Simulation summary

formula; symmetry; functional; electron effective mass [electron masses]
In₂Al₅AsSb₄P₂; Cm, No. 8; DFT-r2SCAN; 0.40